Aurivillius-phase CaBi4Ti4O15 (Cmc21): calculated and measured properties

Static dielectric constant. Experiment gives 143 (at 1 kHz) and 139 (bismuth layer-structured, m=4, ceramic, 298 K). Calculations give 67.8 with HSE06.

Band gap. In the lab it is 3.36 eV. Calculations give 2.88 eV with r²SCAN and 3.95 eV with HSE06.